a-In–Ga–Zn–O with cation ratio In:Ga:Zn = 2:3:1, In atom (bonded to 5 O; 3.87 Å from the defect) at an O vacancy (charge +2; the missing O was bonded to 2 Ga and 1 Zn; nearest metals Ga at 1.7 Å, Ga at 2.3 Å, Zn at 2.5 Å, Ga at 3.4 Å and Zn at 3.7 Å)
functional: LAK on r2SCAN geometries
remark: such values missed their lab check, which had only other elements; a learned potential made the glass; includes a lasting rearrangement of the glass; the sign means little, as η is near 1
C_Q(¹¹⁵In): 117 MHz

a free-standing (101) film of 8 cation layers cut from polar orthorhombic (Pca21) Hf0.5Zr0.5O2, polar axis c, Hf and Zr in alternate planes, with 1 × (O added as a peroxide) on each face per 37 Å² cell
functional: r2SCAN+rVV10
remark: not checked against measurements; it may have no barrier to the lower form; only metastable
average nearest-neighbour bond length in cation plane 7 starting from the polarisation's positive face: 2.107 angstrom
average nearest-neighbour bond length in cation plane 8 starting from the polarisation's positive face: 2.104 angstrom

gas-phase reaction of Co(CH₂CHCH₂)(CO)₂ with CH₄ giving the oxidative-addition product CoH(CH₂CHCH₂)(CH₃)(CO)₂
functional: r2SCAN-D4//ωB97X-D3(BJ)
remark: the same calculation in ωB97M-V missed its lab check on transition metals' reaction enthalpies; a species has a lower, rearranged form; the path may end in a higher isomer of the product
ΔrH(298 K): 97.5 kJ mol⁻¹

HCl + Cd(OH)(SH)(H₂O)₂ → H₂S + CdCl(OH)(H₂O)₂ (in water), undissociated molecules at 1 mol/L in pure water, no explicit solvent
functional: DLPNO-CCSD(T)/CBS//B3LYP-D4 plus ωB97M-V/SMD solvation
remark: checked against only a few measurements
ΔG_rxn at 25 °C: -45.4 kJ mol⁻¹

a-In–Ga–Zn–O with cation ratio In:Ga:Zn = 1:1:2, Ga atom (neighbours O at 1.86, 1.90, 1.94, 2.05 and 2.07 Å; nearest metal Ga at 2.77 Å; 2.53 Å from the defect) at interstitial H (charge +1; as a hydroxyl; nearest metals Ga at 2.5 Å, In at 2.6 Å, In at 2.7 Å, Ga at 2.9 Å and Zn at 3.0 Å)
functional: LAK on r2SCAN geometries
remark: such values missed their lab check; a learned potential made the glass
C_Q (e²qQ/h) of ⁷¹Ga: 13.4 MHz
ηQ: 0.70

2H-MoS2 in P63/mmc, C on S's site next to C on S's site, 2H polytype, at the measured lattice, charge -2, D3h symmetry, local vibrational mode: the 2nd highest of 4, shared by the defect's C and C, 2-fold degenerate
functional: r2SCAN meta-GGA
harmonic frequency: 703 cm⁻¹
harmonic LVM frequency ω of the doubly ¹³C-labeled defect (both ¹²C replaced): 679 cm⁻¹

amorphous InZnO_x (In/Zn = 5/1), O atom (bonded to 4 In at 2.05 to 2.47 Å) (the lower in coupling of 2 such), defect-free, quenched sample 7
functional: r2SCAN with semicore states
remark: such values missed their lab check; a learned potential made the glass
¹⁷O NMR quadrupolar coupling parameter C_Q: -3.30 MHz

β-Si3N4 in P63/m, B on Si's site next to O on N's site, on the N site with 3 Si neighbours at a mean 1.74 Å, net spin 1 μB at charge -1 and 0 μB at charge -2, in a metastable form at charge -1
functional: DD-r2SCAN
remark: one charge is never the lowest (negative U); the pair isn't bound at some charges; from an extrapolated curve; such barriers missed their lab check, and real ones can be far lower
classical hole capture barrier at charge -2 from the configuration coordinate diagram: 1.88 eV